Simulation summary

We ran transition-state theory on HSE06-D3(BJ)//r2SCAN+rVV10 with a ωB97M-V cluster correction on the etch step (*O)3SiH + HF(g) → (*O)3SiF + H2(g) (HF replacing H) on single-silanol-terminated (101) surface of α-cristobalite SiO2 with a hydroxyl density of 4.9 nm⁻² (in-plane cell area of 1.63 nm²) (remark: r2SCAN+rVV10 missed its lab check on barriers) and found that its log10 of the forward rate per vacant site (s⁻¹) from the gas at a reactant partial pressure of 1 Torr and 250 °C is -9.2, its log10 of the forward rate per vacant site (s⁻¹) from the gas at a reactant partial pressure of 1 Torr and 600 °C is -4.3, its log₁₀[k(25 °C)/s⁻¹] for reaction from the adsorbed complex is -18.5, its log₁₀[k(250 °C)/s⁻¹] for reaction from the adsorbed complex is -5.2 and its log₁₀[k(600 °C)/s⁻¹] for reaction from the adsorbed complex is 1.9.
We ran transition-state theory on rev-vdW-DF2//r2SCAN+rVV10 on the reaction SiH4(g) → SiH3* + H* (dissociative adsorption) at the two atoms of the upper terrace's last dimer (bare Si and bare Si) on clean Si(001)-(2×1) with rebonded SB steps (surface supercell of 4.73 nm²) (remark: r2SCAN+rVV10 missed its lab check on barriers; the steps were kept buckled, though a level form with spins is lower in some methods) and found that its log10 of the rate in s⁻¹ per unoccupied site for gas-phase reactant at 1 Torr crossing the barrier at 400 °C is 2.3, its log10 of the rate in s⁻¹ per unoccupied site for gas-phase reactant at 1 Torr crossing the barrier at 600 °C is 2.5, its log10 of the rate in s⁻¹ per unoccupied site for gas-phase reactant at 1 Torr crossing the barrier at 800 °C is 2.6, its log10 of the rate in s⁻¹ per unoccupied site for gas-phase reactant at 1 Torr crossing the barrier at 1000 °C is 2.8, its lg(k/s⁻¹), adsorbed state → TS, at 400 °C is 8.5 and its lg(k/s⁻¹), adsorbed state → TS, at 600 °C is 9.2.
We ran transition-state theory on rev-vdW-DF2//r2SCAN+rVV10 on the reaction Si3H8(g) → SiH(SiH3)2* + H* (dissociative adsorption) at the two atoms of one dimer (bare Ge and bare Ge) on clean silicon (001) surface with a 2×1 reconstruction (surface supercell of 2.36 nm²) (remark: r2SCAN+rVV10 missed its lab check on barriers) and found that its log10 of the rate in s⁻¹ per unoccupied site for gas-phase reactant at 1 Torr crossing the barrier at 400 °C is 1.1, its log10 of the rate in s⁻¹ per unoccupied site for gas-phase reactant at 1 Torr crossing the barrier at 600 °C is 0.9, its log10 of the rate in s⁻¹ per unoccupied site for gas-phase reactant at 1 Torr crossing the barrier at 800 °C is 0.8, its log10 of the rate in s⁻¹ per unoccupied site for gas-phase reactant at 1 Torr crossing the barrier at 1000 °C is 0.8, its lg(k/s⁻¹), adsorbed state → TS, at 400 °C is 7.7 and its lg(k/s⁻¹), adsorbed state → TS, at 600 °C is 8.5.